- monoclinic HfO2 (P21/c), La on Hf's site next to interstitial Cu, charge +1, spin 1/2, about C1 symmetry, nucleus: Cu with 4 O at 1.91 to 1.92 Å and 2 Hf at 2.56 Å, part of the defect and with the most spin: PBEsol on HSE06 geometries (remark: transition-metal guests' couplings missed their lab check; the orbital term is left out, and may be large) dipolar ⁶³Cu hyperfine coupling A_dip (A∥ = A_iso + 2A_dip) -201 MHz